DFT results

Within r²SCAN, Pb4Cu4TeSSe4 (P-1) (-2.4% biaxial strain in the (100) plane) is found to have a longest distance from Te to its first shell of neighbours of 2.671 Å and a strain normal to the (100) plane of 3.359 %.
Within r²SCAN, ordered Be2MgSe0.5Te2.5 (No. 8) (under 2 GPa) is found to have a longest distance from Te to its first shell of neighbours of 2.740 Å and a change in volume of -3.489 %.
Within r²SCAN, ordered SnS0.75Te0.25 (No. 65) (under 4 GPa) is found to have a longest distance from Te to its first shell of neighbours of 3.022 Å and a change in volume of -6.442 %.
C12H8N2Te4 (P-1) (at 2 GPa) was studied in r2SCAN+D3(BJ), where its longest distance from Te to its first shell of neighbours equals 2.056 Å and its change in volume equals -8.189 %.
C8H6N2O2Te4 (P-1) (-1.5% biaxial strain in the (010) plane) was studied in r2SCAN+D3(BJ), where its longest distance from Te to its first shell of neighbours equals 2.083 Å and its strain normal to the (010) plane equals 0.657 %.
Within HSE06, SnPbTeSe (No. 25) (ε_[100] = -1%, uniaxial) is found to have a longest distance from Te to its first shell of neighbours of 3.300 Å and a mean transverse strain of 0.366 %.
La4GeAsTe2 (No. 10) (under biaxial strain of +1% in the (010) plane) was studied in r²SCAN, where its longest distance from Te to its first shell of neighbours equals 3.362 Å and its strain normal to the (010) plane equals -0.696 %.
YMg3Te4 (No. 65) (under biaxial strain of +2% in the (001) plane) was studied in r²SCAN, where its longest distance from Te to its first shell of neighbours equals 3.132 Å and its strain normal to the (001) plane equals -1.266 %.